Computed values

With PBEsol ΔSCF on r2SCAN+rVV10 geometries, we obtain for a C atom (in C4H10O3P; bonded to 2 H and 2 C; one of 2 alike) of reacted BuPO3H2 (split into C4H10O3P (on Ti) and H (on Ti)) on clean (100)-oriented TiN surface (areal coverage of 0.56 per square nanometer) (remark: its lab check passed, but had no case like this; other products may be lower; the hole is probably overscreened in this small cell; a charge-transfer final state, so the main line may lie higher) a C 1s binding energy (referenced to the Fermi level, calibrated to one measured line) of 286.11 eV.
With HSE06 ΔSCF on r2SCAN+rVV10 geometries, we obtain for a C atom (in C9H17N2O3Zr; bonded to 3 H and N; one of 4 alike) of the adsorbed product of the step O-Zr(C5H5)(NMe2)2* + O3 → O-Zr(NMe2)2(C5H5O3)* (earlier: ZrCp(NMe2)3 binds at O-H and loses NMe2 as HNMe2) on (101) surface of α-cristobalite SiO₂ with a single-silanol density of 4.9 nm⁻² (areal coverage of 0.61 per square nanometer) (remark: its lab check passed, but had no case like this; the product may have lower forms) a BE(C 1s) relative to E_vac of the surface prior to adsorption (single-line experimental calibration) of 290.84 eV.
Calculations on a C atom (in a molecule with no bond to the surface; bonded to 3 C) of intact adsorbed benzaldehyde on Si(100)-(2×1) with every dimer capped by one OH and one H, the OH groups aligned on one side of the row (areal coverage of 0.85 per square nanometer) with HSE06 ΔSCF on r2SCAN+rVV10 geometries (remark: its lab check passed, but had no case like this; the surface is metastable, as it has a lower form; at best metastable, as a reacted form is lower; less sure, as electrons probably drifted into a level that the hole pulls down) yield a BE(C 1s) relative to E_vac of the surface prior to adsorption (single-line experimental calibration) of 290.27 eV.
Calculations on a C atom (bonded to 3 H and Hf, and to 2 Ru of the surface) of intact adsorbed HfCp2Me2 on adsorbate-free Ru (0001) facet (areal coverage of 0.99 per square nanometer) with PBEsol ΔSCF on r2SCAN+rVV10 geometries (remark: its lab check passed, but had no case like this; partly dissociated, with a bond stretched by over 18%) yield a C 1s binding energy (referenced to the Fermi level, calibrated to one measured line) of 284.77 eV.
With PBEsol ΔSCF on r2SCAN+rVV10 geometries, we obtain for a C atom (in C4H10Al; bonded to 2 H, C and Al) of reacted AlEt3 (split into C4H10Al (on Hf and O) and C2H5 (on Hf)) on clean m-HfO₂(001) (areal coverage of 0.95 per square nanometer) (remark: its lab check passed, but had no case like this; the surface is metastable, as it has a lower form; other products may be lower) a BE(C 1s) relative to E_vac of the surface prior to adsorption (single-line experimental calibration) of 288.97 eV.
Calculations on a C atom (in C3H7O; bonded to 3 H and C; one of 2 alike) of the adsorbed product of the step Ti(OiPr)4 → Ti(OiPr)3* + OiPr* on TiO₂(101) (anatase, clean surface) (areal coverage of 0.86 per square nanometer) with PBEsol ΔSCF on r2SCAN+rVV10 geometries (remark: its lab check passed, but had no case like this; the product may have lower forms) yield a BE(C 1s) relative to E_vac of the surface prior to adsorption (single-line experimental calibration) of 290.17 eV.
Calculations on a C atom (in a molecule with no bond to the surface; bonded to 3 H and N; one of 2 alike) of intact adsorbed 1,3-dimethylimidazol-2-ylidene on hydroxylated α-Al2O3(0001), with 15.3 bridging OH per nm² (coverage 0.73 per nm²) with PBEsol ΔSCF on r2SCAN+rVV10 geometries yield a BE(C 1s) relative to E_vac of the surface prior to adsorption (single-line experimental calibration) of 290.90 eV.
With PBEsol ΔSCF on r2SCAN+rVV10 geometries, we obtain for a C atom (in C3H9Si; bonded to 3 H and Si; one of 3 alike) of the adsorbed product of the step O-H* + SiMe3(NMe2) → O-SiMe3* + HNMe2 on hydroxylated wurtzite ZnO(101̄0) bearing terminal OH, bridging OH and H₂O at 3.0, 3.0 and 3.0 per nm² respectively (areal coverage of 0.75 per square nanometer) (remark: its lab check passed, but had no case like this; the product may have lower forms) a BE(C 1s) relative to E_vac of the surface prior to adsorption (single-line experimental calibration) of 288.61 eV.
With HSE06 ΔSCF on r2SCAN+rVV10 geometries, we obtain for a C atom (bonded to 2 H, C and I) of intact adsorbed EtI on hydroxylated (1̄11) surface of monoclinic ZrO₂ with 4.5 bridging OH groups per nm² (areal coverage of 0.75 per square nanometer) (remark: its lab check passed, but had no case like this) a BE(C 1s) relative to E_vac of the surface prior to adsorption (single-line experimental calibration) of 290.76 eV.
Calculations on a C atom (in C2H6N; bonded to 3 H and N; one of 2 alike) of reacted Sn(NMe2)4 (split into C6H18N3Sn (on Ni and Si) and C2H6N (on Si)) on bare NiSi(010), in the setting Pnma, whose b is the shortest axis (coverage 0.44 per nm²) with r2SCAN ΔSCF on r2SCAN+rVV10 geometries (remark: its lab check passed, but had no case like this; the thin slab distorts; the surface is metastable, as it has a lower form; other products may be lower) yield a C 1s binding energy (referenced to the Fermi level, calibrated to one measured line) of 285.34 eV.
With RPBE ΔSCF on r2SCAN+rVV10 geometries, we obtain for a C atom (in C5H5; bonded to H and 2 C, and to Mo of the surface) of the adsorbed product of the step CoCp2 → Co(C5H5)* + C5H5* on adsorbate-free Mo (110) facet (areal coverage of 0.89 per square nanometer) (remark: its lab check passed, but had no case like this; the product may have lower forms) a C 1s binding energy (referenced to the Fermi level, calibrated to one measured line) of 284.07 eV.
With PBEsol ΔSCF on r2SCAN+rVV10 geometries, we obtain for a C atom (in a molecule with no bond to the surface; bonded to 2 H, C and Ru; one of 2 alike) of intact adsorbed (2,4-dimethylpentadienyl)(ethylcyclopentadienyl)ruthenium on Si₃N₄(0001) (β phase, NH₂: 6.0 nm⁻², NH: 6.0 nm⁻²) (areal coverage of 0.67 per square nanometer) (remark: its lab check passed, but had no case like this) a BE(C 1s) relative to E_vac of the surface prior to adsorption (single-line experimental calibration) of 288.46 eV.
Calculations on a C atom (in C4H10N; bonded to 3 H and C; one of 2 alike) of the adsorbed product of the step SiH2(NEt2)2 → SiH2(NEt2)* + NEt2* on clean (100) surface of germanium with p(2×2) ordering of buckled dimers (areal coverage of 0.78 per square nanometer) with HSE06 ΔSCF on r2SCAN+rVV10 geometries (remark: its lab check passed, but had no case like this; the product may have lower forms) yield a BE(C 1s) relative to E_vac of the surface prior to adsorption (single-line experimental calibration) of 289.59 eV.
With r2SCAN ΔSCF on r2SCAN+rVV10 geometries, we obtain for a C atom (in C9H17HfN2; bonded to H, 2 C and Hf; one of 5 alike) of reacted HfCp(NMe2)3 (split into C9H17HfN2 (on Al and N) and C2H6N (on Al)) on clean (101̄0)-oriented AlN surface (areal coverage of 0.59 per square nanometer) (remark: its lab check passed, but had no case like this; other products may be lower) a BE(C 1s) relative to E_vac of the surface prior to adsorption (single-line experimental calibration) of 290.08 eV.